Simulation summary

Calculations on Ta₃VO₁₀ in Amm2 with HSEsol yield a calculated band gap of 3.29 eV.
With PET-OMat-S (machine-learned potential), we obtain for dhcp aluminum a shear modulus (Hill average) of 26.95 GPa, a Young's modulus (Hill average) of 72.38 GPa and an energy relative to the fcc structure of 14.69 meV/atom. Experiment gives Al (Fm-3m) a Young's modulus of 70 GPa (thin rod). Experiment gives Al (fcc, Fm-3m) a shear modulus of 26.5 GPa (polycrystal).
Calculations on K₂TaSbO₆ in Fm-3m with GGA-PBEsol (remark: doubtful) yield a hole mass (harmonic mean over directions) of 1.328 m_e.
Calculations on In3GaSe4 in Cmmm (on the lattice of In3GaTe4) with r²SCAN (remark: without LO-TO splitting) yield a highest zone-center phonon of 127 cm⁻¹.
With GGA-PBE, we obtain for chalcopyrite copper indium sulfide in I-42d (-1% biaxial strain in the (001) plane) an energy relative to the unstrained cell of 1.077 meV/atom and a mean in-plane stress, positive in tension of -0.688 GPa.
With MACE-MPA-0 (machine-learned potential), we obtain for ZrNbC₂ in Pmmn a formation energy of -0.73 eV per atom.
With PET-OMat-S (machine-learned potential), we obtain for RhAuSn₂ in P-3m1 a volume of 21.4 Å³ per atom.
With PBE+U, we obtain for CsCuFeF₆ in C2/c a volume of 16.5 Å³ per atom.
With PBE+D3(BJ), we obtain for ordered InSe₀.₇₅S₀.₂₅ in P3m1 (P3m1 order with 17% unlike pairs) a volume of 28.2 Å³ per atom.
With GGA-PBEsol, we obtain for Pt3Fe in Cmmm (+3% biaxial strain in the (001) plane) a magnetic moment of 1.00 μB per atom. In experiments on unstrained Pt3Fe (disordered fcc, Fm-3m), the saturation moment per atom is 1 μB (disordered by cold working, low temperature).
With GGA-PBE, we obtain for PbZrO₂Se in P4/mmm a formation energy of -1.85 eV per atom.
Calculations on AuCuSn₈ in C222 (-1% uniaxial strain along [100]) with MACE-MPA-0 (machine-learned potential) yield an energy relative to the unstrained cell of 0.305 meV/atom and a uniaxial stress, positive in tension of -0.384 GPa.
With GGA-PBE, we obtain for LaAlRu in Imma (+1.5% biaxial strain in the (001) plane) a calculated band gap of 0.00 eV.
With revPBE, we obtain for rock-salt CaS in Fm-3m a calculated band gap of 2.54 eV. Measurements on it find a band gap of 4.4 eV (indirect).
Calculations on CoNi3B2 in Fmm2 with optB86b-vdW yield a density of states within about 0.2 eV of the Fermi level of 0.745 states/eV per atom, a spin polarisation near the Fermi level of -15.29 % and a largest spin moment on one atom of 0.596 μB.
With GFN1-xTB (tight binding), we obtain for 4H-germanium carbide (+2% biaxial strain in the (0001) plane) a lowest optical phonon at the zone centre (negative if imaginary) of 99.78 cm⁻¹.
Calculations on a two-dimensional crystal of GaTeCl with GGA-PBEsol yield an ionization energy of 6.53 eV.
Calculations on ordered W₀.₅Mo₀.₅ in Cmmm with PET-OMat-S (machine-learned potential) yield an energy relative to the Ama2 structure of -99.30 meV/atom.
Calculations on Zr2SbAs3S12 in Pm with PET-MAD-S 1.6 (machine-learned potential) yield a volume of 28.7 Å³ per atom.
With GGA-PBEsol, we obtain for LiCaAgAl in F-43m (at 7.5 GPa) (remark: without LO-TO splitting) a highest zone-center phonon of 354 cm⁻¹.
With GGA-PBE, we obtain for ScBa₂NbO₆ in P4/mmm (-0.8% biaxial strain in the (001) plane) an energy relative to the unstrained cell of 1.853 meV/atom and a mean in-plane stress, positive in tension of -2.640 GPa.
Calculations on L12 MnZn3 in Pm-3m (spins alternating (001) planes) with GGA-PBEsol yield a magnetic moment of 0.00 μB per atom.
With r²SCAN, we obtain for wurtzite Si₀.₅Ge₀.₅ a volume of 21.3 Å³ per atom.
With r²SCAN, we obtain for YLuAl₂O₆ in P-3m1 (-1.2% biaxial strain in the (0001) plane) a calculated smallest direct gap of 4.881 eV.
Calculations on ScTi4AlN2 in P-6m2 with GGA-PBEsol yield a calculated band gap of 0.00 eV.
With GGA-PBEsol, we obtain for ordered Ga₀.₂₅Al₀.₇₅As₀.₇₅P₀.₂₅ in R3m a hole mass (harmonic mean over directions) of 0.207 m_e, a shear modulus (Hill average) of 41.96 GPa, a Young's modulus (Hill average) of 106.1 GPa, an elastic constant C11 of 139.4 GPa and an elastic constant C12 of 47.54 GPa.
Calculations on a two-dimensional crystal of WReS₄ with PW91 yield a density of states within about 0.2 eV of the Fermi level of 0.542 states/eV per atom.
Calculations on InAl₂As₃ in P3m1 with GFN1-xTB (tight binding) yield a volume of 23.1 Å³ per atom.
With MACE-MPA-0 (machine-learned potential), we obtain for a two-dimensional crystal of NbWSe₄ (+0.5% biaxial strain in its plane) an energy relative to the unstrained cell of 0.723 meV/atom and a mean in-plane stress, positive in tension of 0.691 N/m.
Calculations on ordered SnTi₀.₅Zr₀.₅O₃ in P4/mmm with SevenNet-l3i5 (machine-learned potential) yield a lowest optical phonon at the zone centre (negative if imaginary) of -300.0 cm⁻¹.
With PBE+D3(BJ), we obtain for Ta2SiS2 in R-3m a volume of 18.2 Å³ per atom.
With TPSS, we obtain for antifluorite magnesium stannide (remark: doubtful: so small a gap may close between the k-points) a calculated band gap of 0.02 eV. Measurements on it find a band gap of 0.21 eV (antifluorite, 298 K).